With PBEsol on HSE06 geometries, we obtain for a substitutional N impurity at the O site (NO) in zircon (ZrSiO4) (charge +3, spin 1, about C1 symmetry, nucleus: O with 1 Si at 1.62 Å and 2 Zr at 2.16 to 2.27 Å, 2.53 Å from the atom with the most spin) (remark: this charge is never the stable one; a lower, rearranged state exists) an isotropic hyperfine interaction with the oxygen-17 nucleus of -7.31 MHz, a ¹⁷O dipolar hyperfine coupling T (A∥ = a_iso + 2T) of -5.76 MHz, a ¹⁷O NQCC of -2.25 MHz and a local spin population from Voronoi analysis of 0.068 electrons.
Calculations on Sc on Mo's site in Mo2N (I41/amd) with r2SCAN yield a partial charge on scandium from Bader analysis of 1.55 e, an atomic magnetic moment of scandium of 0 μ_B, a relaxation volume of 3.4 Å^3 and a minimum Sc-N distance of 2.11 Å.
With ωB97X-D3(BJ), we obtain for the product complex of the vapor-phase ligand redistribution HfCl4 + In(CH3)3 → Hf(CH3)Cl3 + In(CH3)2Cl (spin-zero state) an entropy relative to the separated reactants at 298 K and 1 bar of -152.8 J/(mol K), a length of the additional Cl-In bond between the two reactants of 2.59 Å, a Mayer bond index of the additional Cl–In bond joining the two reactants of 0.42 and a Hirshfeld group charge Q of the atoms originating from the first reactant of -0.15 e.
Calculations on a substitutional Rh impurity at the Nb site (RhNb) in niobium subnitride (Nb2N) (P-31m, #162) with RPBE on r2SCAN geometries (remark: not checked against measurements) yield a Rh impurity formation energy, referenced to bulk Rh and bulk Nb of 2.01 eV.
With r2SCAN, we obtain for an O atom (bonded to 1 In, 1 Ga and 1 Zn; 3.31 Å from the defect) at an O vacancy (charge 0; the missing O was bonded to 3 In; nearest metals In at 1.7 Å, In at 2.0 Å, In at 2.3 Å, Ga at 3.0 Å and Ga at 3.5 Å) in amorphous indium gallium zinc oxide with an atomic ratio of In:Ga:Zn = 3:2:1 (remark: such values missed their lab check; a learned potential made the glass; the sign means little, as η is near 1) a ¹⁷O QCC (C_Q) of 4.28 MHz and an asymmetry parameter of the nuclear quadrupole interaction of 0.94.
With HSE06, we obtain for near-interface N_O in the SiO2/Si3N4 system (within a-SiO2, 5.2 Å beyond interface 2, first shell of 2 Si) (remark: one site in one model) a total spin magnetization in charge state -1 of 0.00 μ_B, a shortest interatomic distance from the N atom to a bonded neighbour, Si, charge state -1 of 1.734 Å and a net atomic charge on the N atom from IAO population analysis, charge state -1 of -1.14 e.
Calculations on an O atom (neighbours Zn at 1.92 Å (which has 4 O), Zn at 1.93 Å (4 O), In at 2.06 Å (5 O), Zn at 2.32 Å (4 O); 3.52 Å from the defect) at an O vacancy (charge +2; the missing O was bonded to 2 In and 1 Zn; nearest metals In at 2.4 Å, In at 2.4 Å, Zn at 2.7 Å, Zn at 3.0 Å and Zn at 3.4 Å) in In-Zn-O in the amorphous phase (In:Zn at. ratio 1:3) with HSE06 on r2SCAN geometries (remark: such values missed their lab check; a learned potential made the glass) yield a ¹⁷O QCC (C_Q) of 2.58 MHz and an asymmetry parameter of the nuclear quadrupole interaction of 0.77.
With HSE06, we obtain for a Si dangling bond backed by three O close to the nitrided-SiO2/Si0.75Ge0.25(110) interface, with Si0.75Ge0.25(110) strained to match Si (6.1 Å into the amorphous SiO2 from interface 1, total charge 0, reaction: Si• + H2O → Si-OH + H) (remark: one path at one site in one model; the bonds that change differ from those named; only one step of a longer route, starting from an intermediate; the products have a lower arrangement; not checked against measurements) a final-state energy, E_FS, with the bare neutral dangling bond and H2O in the gas phase as the energy zero of -0.48 eV.
Calculations on the gas-phase dissociative ionization e⁻ + Ti(NMe2)3(O2CH) → Ti(NMe2)3⁺ + O2CH + 2 e⁻ with PBE0-D3(BJ)//ωB97X-D3(BJ) (remark: not checked against measurements) yield a thermochemical threshold E_th(0 K) of 10.39 eV.
Measurements on Y (hcp, P63/mmc) find a work function of 3.1 eV (polycrystal). Calculations on a (10-10) slab of yttrium (Y) (P63/mmc, #194) (slab thickness 16.0 Å, relaxed 1×1 surface cell, interlayer spacing at the cut 2.13 Å) with r2SCAN (remark: a lower, probably false magnetic state was set aside) yield a vacuum work function of 3.40 eV.
With harmonic transition-state theory on rev-vdW-DF2, we obtain for the decomposition of RuCl2(CO)3* to RuCl2(CO)2* + CO* on Si-covered Ru/Si-terminated RuSi(110) (CsCl structure type) at 14.4 Si/nm² (in-plane cell area 0.97 nm²) (remark: this method missed its lab check on clean surfaces' barriers; the barrier may be too high, as the path starts above the reactants' lowest state; only an estimate, as no saddle converged; may be too fast, as any rise to the separated fragments isn't counted) a log10 of the reaction probability per gas-surface collision at 300 °C of 0.0.
With RPBE, we obtain for the Ti monomer at an A step (square microfacet) on Co(0001) a relative energy of the lower-edge step site (terrace = 0) of -0.562 eV.
With optB88-vdW on rev-vdW-DF2 geometries, we obtain for an ordered monolayer of the amine C12H27N (R-NH2 → RNH2*, R = dodecyl) on adsorbate-free Nb(110) surface (5.21 molecules/nm², 2 per cell) (remark: not checked against measurements; noisy by about 0.05 eV) a bare-surface work function Φ_0 of 4.70 eV.
Calculations on a freestanding (10-10) thin film (t = 1.17 nm) of ruthenium metal (Ru) (P63/mmc, #194) (10-layer slab, Ru-terminated on both sides with an as-cut outer interlayer spacing of 0.78 Å, ordered Cl adlayer on the top surface at 8.7 atoms/nm²) with r2SCAN (remark: not checked against measurements; magnetic here, unlike the bulk, perhaps spuriously; the adsorbed atoms are so close that they probably repel and overlap) yield a chlorine adsorption energy ΔE_ads per adatom (referenced to ½ Cl2, negative if favorable, without zero-point correction) of -1.72 eV.
Calculations on Mn on Ge's site in rutile GeO2 (P42/mnm) (charge 0, spin 3/2, about D2h symmetry, nucleus: Ge with 6 O at 1.87 to 1.91 Å, 2.87 Å from the atom with the most spin, mean of 2 alike) with HSE06 yield a C_Q(⁷³Ge) of 17.5 MHz, a nuclear quadrupole coupling asymmetry η of 0.84, a local spin population from Voronoi analysis of 0.006 electrons, a local s-channel spin population (PAW-sphere projection) of 0.005 electrons and a spin-up minus spin-down p occupation in the atom's PAW sphere of 0.004 electrons.
Calculations on W interstitial in a-In2O3 (charge state +6, E_F at midgap, averaged over the lowest-energy site of each cell) with HSE06 on r2SCAN geometries (remark: not checked against measurements; a learned potential made the glass) yield a formation energy with μ_W set to the energy of an isolated W atom of -16.79 eV.
With PBEsol, we obtain for diffusion of the pair of substitutional Ag and a vacancy on Al sites in bulk Al3Sc (remark: the same calculation in r2SCAN missed its lab check) a migration activation energy of 1.14 eV.
Calculations on the O–Ge complex (O_i–Ge_Y) in C-type yttrium(III) oxide (charge 0, spin 1/2, on the Y site with 6 O at a mean 2.28 Å, about C1 symmetry, nucleus: O with 1 Ge at 1.81 Å and 3 Y at 2.33 to 2.44 Å, 4.92 Å from the atom with the most spin) with HSE06 (remark: this charge is never the stable one) yield an isotropic hyperfine interaction with the oxygen-17 nucleus of -4.05 MHz, a ¹⁷O dipolar hyperfine coupling T (A∥ = a_iso + 2T) of -2.61 MHz, a ¹⁷O NQCC of -4.82 MHz, a nuclear quadrupole coupling asymmetry η of 0.04, a local spin population from Voronoi analysis of 0.014 electrons and a local s-channel spin population (PAW-sphere projection) of 0.001 electrons.
With HSE06, we obtain for the vacancy–La complex (VO–LaHf) in hafnium dioxide (HfO2) (Pca21, #29) (charge 0, spin 1/2, on the O site with 3 Hf at a mean 2.10 Å, about C1 symmetry, nucleus: Hf with 6 O at 2.03 to 2.21 Å, 3.57 Å from the atom with the most spin) (remark: the electron may be partly the host's own) a local spin population from Voronoi analysis of 0.168 electrons, a local s-channel spin population (PAW-sphere projection) of 0.002 electrons, a spin-up minus spin-down p occupation in the atom's PAW sphere of 0.006 electrons and a d-orbital spin population in the atom's PAW sphere of 0.066 electrons.
Calculations on the band of the O-H stretch of hydrogen-bonded OH bonded to Si (the lower in wavenumber of 2 such; one mode per cell) at the reacting site after the step O-SiMe3* + SiH(NMe2)3 → O-SiH(NMe2)2* + SiMe3(NMe2) (earlier: SiMe3(NMe2) binds at O-H and loses NMe2 as HNMe2) on low-cristobalite SiO2(101) (single-silanol coverage: 4.9 nm⁻²) (in-plane cell area of 1.6 nm²) with r2SCAN+rVV10 (remark: not checked against measurements; the product may have lower forms) yield an IR intensity per cell with the field normal to the surface of 770 km/mol.
Calculations on atomic hydrogen adsorbed on the (100) surface of titanium mononitride (TiN) (Fm-3m, #225) (H line density of one atom per 8.4 Å of ledge, unreconstructed vicinal (501) face with ledges along [010] and terraces 10.5 Å across) with PBEsol (remark: the same calculation in r2SCAN+rVV10 missed its lab check) yield an energetic preference for the best step site over the best terrace site (positive for accumulation at steps) of 1.01 eV, a ΔE_step per unit step length (H, terrace → step) of -120 meV/Å, a log₁₀(θ_step/θ_terrace) for the most favorable step and terrace sites in the dilute Boltzmann limit at 25 °C of 17.1, a log₁₀(θ_step/θ_terrace) for the most favorable step and terrace sites in the dilute Boltzmann limit at 200 °C of 10.7 and a log₁₀(θ_step/θ_terrace) for the most favorable step and terrace sites in the dilute Boltzmann limit at 400 °C of 7.6.
Calculations on Mn on Ga's site in zinc-blende GaAs (F-43m) (charge -1, spin 5/2, about Td symmetry, nucleus: As with 4 Ga at 2.44 to 2.45 Å, 6.2 Å from the atom with the most spin, mean of 12 alike) with r2SCAN on HSE06 geometries (remark: the isotropic part lacks core polarization; in a test radical the isotropic part was over 25% off the all-electron value) yield an A_iso(⁷⁵As) of 4.86 MHz and a ⁷⁵As anisotropic hyperfine constant b (A∥ = a + 2b) of 0.54 MHz.
Calculations on gaseous Os(OH)2 (name: dihydroxoosmium) with G0W0@ωB97X-D3(BJ)//ωB97X-D3(BJ) (remark: not checked against measurements; a ground state's spin is unsure) yield a BE of occupied level 7 (levels counted from the highest, degeneracies grouped) of 12.5 eV, a BE of occupied level 8 (levels counted from the highest, degeneracies grouped) of 12.8 eV, a BE of occupied level 9 (levels counted from the highest, degeneracies grouped) of 13.6 eV, a BE of occupied level 10 (levels counted from the highest, degeneracies grouped) of 13.9 eV, a BE of occupied level 11 (levels counted from the highest, degeneracies grouped) of 14.7 eV and a BE of occupied level 12 (levels counted from the highest, degeneracies grouped) of 16.9 eV.
Calculations on a 6-atom Cu cluster on the bare InP(110) surface (most stable structure located, not reacted with the substrate) with r2SCAN+rVV10 (remark: this method missed its lab check; an atom lies within the surface; may include a change of the surface itself; includes the cost of raising sunken adatoms to the surface; includes a change of depth between the clusters; the intact adatom is only metastable; rests on an intact structure that is metastable against reacting with the surface; the flat form isn't level) yield a single-atom removal energy, referenced to an isolated adatom on the surface of 0.74 eV.